First-principles data

GGA-PBEsol predicts that ordered Si₀.₅Ge₀.₅S₂ (space group I4̄) (1 + 1 superlattice) has a static dielectric constant of 8.6.